Calculated properties

| formula | space group | system | functional | remark | result | experiment |
|---|---|---|---|---|---|---|
| cubic LaH₃(110) surface | - | 11.7 Å slab | PBE | - | theoretical minimum direct band gap 0.702 eV | bulk LaH3 (Fm-3m): optical gap = 1.87 eV |
| α-LiGaO₂(112̄0) surface | - | 5.8 Å slab | PBE | - | EA 3.32 eV | - |
| GaAlNP | P3m1 | - | PET-MAD-S 1.6 (machine-learned potential) | - | min. optical phonon freq. at Γ (imag. as negative) 80.42 cm-1 | - |
| β-MoSi2 | P6222 | (0001) surface, 10.9 Å film | r²SCAN | doubtful: it includes the strain energy of another functional's geometry | surface formation energy 2.13 J/m^2 | - |
| L21 TiCo₂Sn(110) surface | - | 4.3 Å slab | LDA | - | density of states within about 0.2 eV of the Fermi energy 0.979 states/eV per atom; max. atomic spin moment ms 0.000 μ_B | - |
| PbSnTe₂(110) surface | P4/mmm | 9.5 Å slab | r²SCAN | - | EA 3.75 eV | - |
| Tl₃TaSe₄ | I4̄3m | - | PBEsol | - | average volume per atom 29.7 A^3/atom | - |
| MgSc₃ | Imm2 | - | PBEsol | - | theoretical density 2.845 g/cc; mean NN distance 3.152 angstrom; lattice parameter along the a axis 3.241 angstrom; b 10.41 angstrom; c lattice constant 5.506 angstrom; average distance between Sc and its 12 nearest neighbours 3.205 angstrom | - |
| Ni3Sb | Pmmn | - | LDA (VWN) | - | theoretical electronic band gap 0.00 eV | - |
| YCoGa₅ | P4/mmm | - | PBE | - | density of states within about 0.4 eV of the Fermi energy 0.343 states/eV per atom | - |
| ZrGeO₄ | P4/nbm | In_{Ge} defect, 1 out of 4 | r²SCAN | - | total spin moment ms of the cell 1 μ_B; max. atomic spin moment ms 0.110 μ_B | - |
| In3AlGa2Se6 | - | sheet | PBE | - | theoretical electronic band gap 1.54 eV | - |
| TaSiC₂(112̄0) surface | R3m | 9.6 Å slab | PBE | - | surface formation energy 1.79 J/m^2 | - |
| In2GaP2As | Imm2 | (010) surface, 12.2 Å film | HSE06@PBE | - | EA 3.65 eV | - |
| HfThSi2O8 | I-4m2 | (100) surface, 3.4 Å film | HSE06 | - | theoretical electronic band gap 5.20 eV | - |
| CsCl-type TlI | - | Iᵢ⁰ defect, supercell of 32 atoms | r²SCAN | doubtful | total spin moment ms of the cell 1.001 μ_B; max. atomic spin moment ms 0.254 μ_B | - |